Calculations on S₆Se₄Sn₃Ti₂ in P3m1 with HSE06+D3(BJ) yield a computed widest band gap in the vicinity of the Fermi level of 0.790 eV and a computed energy gap between occupied and unoccupied states of 0.790 eV.